Simulation summary

| compound | symmetry | system | method | result |
|---|---|---|---|---|
| SnSO<sub>4</sub> (tin(II) sulfate) | - | two-dimensional (2D) nanosheet | optB88-vdW | electron affinity (EA) 3.9 eV |
| Pt<sub>2</sub>CuAl<sub>6</sub> | P-3m1, no. 164 | neutral point defect Pt<sub>Al</sub> (next to 6 Al, 3 Cu and 1 Pt), supercell of 36 atoms | optB88-vdW | average DOS within approximately ±0.4 eV of the Fermi level 0.361 states/eV per atom |